Simulation summary

Formula & Symmetry & System & Functional & Remark & Result \\
\hline
TiMo$_3$Se$_3$Te$_5$ & P1 & sulfur dopant on a selenium site (S$_\text{Se}$) (next to 1 Mo and 2 Ti), 1 in 6 & HSE06 & doubtful: the average over energy may be far from the value at the Fermi level itself, and can even change the other way & near-Fermi-level density of states (DOS, window half-width ≈ 0.4 eV) 0.296 states/eV per atom \\
LaNi$_2$BiSb (100) surface & P4/nmm & 6.8 Å film & PBEsol+DMFT & - & calculated energy gap 0.00 eV \\
Pb$_2$CdO$_2$Cl$_2$ & C2/m & isolated sheet, 1 layer & rev-vdW-DF2 & - & direction-averaged hole mass m$_h$ (harmonic mean) 2.122 m₀ \\
CsPb2Cl5 & Immm & (100) surface, 4.3 Å film & r2SCAN & - & E$_{vac}$ − E$_{CBM}$ 2.36 eV \\